cubic Y4CaBaO8 in F-43m by DFT (PBEsol) → mean electronic relative permittivity 3.886, long-wavelength refractive index (mean over directions) 1.971, birefringence (extraordinary less ordinary index) 0.000